When Y3Co4Al4 in I-43m, #217 is calculated with DFT-r2SCAN, the nearest neighbours (Co–Al) is 2.30 Å and the nearest neighbours (Y–Al) is 3.00 Å. We ran DFT-r2SCAN on Ca3NpPu2N6 in C2/m, #12 and found that its resistivity times mean free path along worst axis is 976 ×10⁻¹⁶ Ω m² and its spin polarisation of current is 100 %. When C11H11F2NO3 in P21 is calculated with r2SCAN+rVV10, the volume is 9.3 Å³ per atom. When MnNi6Ir2 in P-1, #2 is calculated with DFT-r2SCAN, the electrons per atom (filled shells, Mn 3d) is 5.6, the band centre from the Fermi level (filled shells, Mn 3d) is -2.72 eV, the electrons per atom (filled shells, Ni 3d) is 8.8, the band centre from the Fermi level (filled shells, Ni 3d) is -2.21 eV, the electrons per atom (filled shells, Ir 5d) is 8.0 and the band centre from the Fermi level (filled shells, Ir 5d) is -3.67 eV. When Y2PtSe in Cmcm, #63 is calculated with DFT-r2SCAN, the elastic constant (C11) is 137 GPa, the elastic constant (C12) is 47.4 GPa, the elastic constant (C13) is 81.7 GPa, the elastic constant (C22) is 139 GPa, the elastic constant (C23) is 80.8 GPa and the elastic constant (C33) is 114 GPa. When Y2Pt3Al4Si in P-4m2, #115 is calculated with DFT-r2SCAN, the states at Fermi level with spin-orbit coupling is 0.54 per eV per atom and the cohesive energy with spin-orbit coupling is 5.29 eV/atom. When MgMnV(PO4)2F2 in P1 is calculated with r2SCAN+U, the mean electron mass is 5.10 electron masses. We ran r2SCAN+U on LaV(PO4)2 in C2/m and found that its mean Bader basin volume (La) is 18.2 Å³, its mean Bader basin volume (V) is 8.0 Å³, its mean Bader basin volume (P) is 2.7 Å³ and its mean Bader basin volume (O) is 15.0 Å³. We ran DFT-r2SCAN on LiAm2O3 in Immm, #71 and found that its volume is 13.4 Å³ per atom. We ran DFT-r2SCAN on Ca2Ni2Al in Immm, #71 and found that its bulk modulus is 56 GPa. We ran DFT-r2SCAN on Zr3RhGa3 in Cmcm, #63 and found that its states at the Fermi level is 0.77 per eV per atom. We ran r2SCAN+rVV10 on Rb3Y3TiSe8 in R-3m and found that its electron mass (in the ab plane) is 1.6 m_e and its electron mass (along c) is 6.1 m_e. When RbPbPdF6 in Imma, #74 is calculated with DFT-r2SCAN, the hole mass (along b) is 0.83 m_e, the hole mass (along c) is 6.2 m_e and the hole mass (along a) is 11 m_e. We ran GW (G0W0 from r2SCAN) on Na3Mn2SbO6 in C2/m and found that its calculated band gap is 3.14 eV. We ran r2SCAN+rVV10 shifted to the HSE06 gap on C14H26Cu2N4O10 in P-1 and found that its refractive index at long wavelengths is 1.63, its electronic permittivity is 2.64, its refractive index at 589 nm is 1.65, its birefringence at long wavelengths is 0.152, its birefringence at 589 nm is 0.167 and its Abbe number is 39. When MnSnOCl2 in Cmcm is calculated with r2SCAN+U+rVV10, the field gradient Vzz (O) is 4.13 ×10²¹ V/m², the field gradient's asymmetry (O) is 0.17, the quadrupole coupling size (O) is 2.56 MHz, the highest NQR line (O) is 0.763 MHz, the field gradient Vzz (Cl) is 1.44 ×10²¹ V/m² and the field gradient's asymmetry (Cl) is 0.20. When Ni5Cu6Zn in Cmmm, #65 is calculated with DFT-r2SCAN, the states at the Fermi level per eV per atom of its element (Ni 3d) is 0.53, the states at the Fermi level per eV per atom of its element (Cu 3d) is 0.13 and the states at the Fermi level per eV per atom of its element (Zn 3d) is 0.005. When ScPd4Pt in Cmmm is calculated with DFT-r2SCAN, the volume is 15.5 Å³ per atom. We ran r2SCAN+rVV10 on SrCaPdZn in R3m, #160 and found that its shear modulus is 11.1 GPa, its Young's modulus is 29.6 GPa, its Poisson ratio is 0.33, its density is 4.08 g/cm³, its hydrostatic bulk modulus is 26.4 GPa and its universal anisotropy index is 1.3. When AgNiS2 in R-3m, #166 is calculated with DFT-r2SCAN, the mean Bader basin volume (Ag) is 22.8 Å³, the mean Bader basin volume (Ni) is 9.3 Å³ and the mean Bader basin volume (S) is 19.5 Å³. When Cr2SbTe6 in P-31m, #162 is calculated with r2SCAN+rVV10, the states at Fermi level with spin-orbit coupling is 0.38 per eV per atom. We ran DFT-r2SCAN on Sr2Cr3As2O2 in I4/mmm, #139 and found that its net moment is 0.00 μB per atom. We ran DFT-r2SCAN on TiCoIrAl in F-43m, #216 and found that its states at the Fermi level is 0.28 per eV per atom. We ran DFT-r2SCAN on Na2AgAlP2 in Ibam and found that its calculated band gap is 1.53 eV.